DFT results

An inhibitor layer of 1-octanethiol (bound by OctSH + OH* → C8H17S* + H2O) on OH-terminated amorphous Al2O3 (7.2 OH nm⁻²) (1.11 nm² surface unit cell) was studied in rev-vdW-DF2//r2SCAN+rVV10 (remark: r2SCAN+rVV10 missed its lab check on layers' densities and losses; one patch of a glass that a learned potential made; the full layer is unfavourable at 200 °C and 100 Pa; the slab has a lower form), where its saturation coverage, until sites run out or further molecules gain over 0.7 eV less than the first equals 5.4 molecules per nm².

Within ωB97M-V//r2SCAN+rVV10, an inhibitor layer of phenol (bound by phenol → C6H5O* + H*, opening a bond of the surface) on amorphous SiO2 with a methylated surface, used as a model of SiOCH, having 2.8 Si-CH3 and 1.4 OH per square nanometer (1.45 nm² surface unit cell) (remark: r2SCAN+rVV10 missed its lab check on layers' densities and losses; one patch of a glass that a learned potential made; the slab may have a lower form; this layer may not form) is found to have a saturation coverage, until sites run out or further molecules gain over 0.5 eV less than the first of 3.4 molecules per nm².

An inhibitor layer of pyrrole (bound by pyrrole → C4H4N* + ½ H2) on clean Cu(111) (1.48 nm² surface unit cell) was studied in optB88-vdW//r2SCAN+rVV10 (remark: r2SCAN+rVV10 missed its lab check on layers' densities and losses; the full layer is unfavourable at 200 °C and 100 Pa), where its saturation coverage, until sites run out or further molecules gain over 0.5 eV less than the first equals 4.0 molecules per nm².